Simulation summary

TiAl3 [I4/mmm], B trapped at a vacancy of Ti / PBEsol on rescaled r2SCAN geometries (remark: not checked against measurements; a site further from the vacancy may bind it more) / base-10 logarithm of the number of vacancies per host atom needed to bind half of the boron atoms at 100 °C: -5.1 / base-10 logarithm of the number of vacancies per host atom needed to bind half of the boron atoms at 400 °C: -3.5 / base-10 logarithm of the number of vacancies per host atom needed to bind half of the boron atoms at 800 °C: -2.8
Pt [Fm-3m], B bound to a monovacancy / r²SCAN (remark: not checked against measurements; run without spin, though r2SCAN would give the crystal moments) / base-10 logarithm of the number of vacancies per host atom needed to bind half of the boron atoms at 100 °C: -3.7 / base-10 logarithm of the number of vacancies per host atom needed to bind half of the boron atoms at 400 °C: -2.4 / base-10 logarithm of the number of vacancies per host atom needed to bind half of the boron atoms at 800 °C: -1.9
RhAl [Pm-3m], bound B–vacancy pair, with the vacancy on the Al site, / PBEsol on rescaled r2SCAN geometries (remark: not checked against measurements) / base-10 logarithm of the number of vacancies per host atom needed to bind half of the boron atoms at 100 °C: -42.3 / base-10 logarithm of the number of vacancies per host atom needed to bind half of the boron atoms at 400 °C: -24.0 / base-10 logarithm of the number of vacancies per host atom needed to bind half of the boron atoms at 800 °C: -15.6
CuAl2 [I4/mcm], B trapped at a vacancy of Cu / r²SCAN (remark: not checked against measurements) / base-10 logarithm of the number of vacancies per host atom needed to bind half of the boron atoms at 100 °C: -9.7 / base-10 logarithm of the number of vacancies per host atom needed to bind half of the boron atoms at 400 °C: -5.7 / base-10 logarithm of the number of vacancies per host atom needed to bind half of the boron atoms at 800 °C: -3.8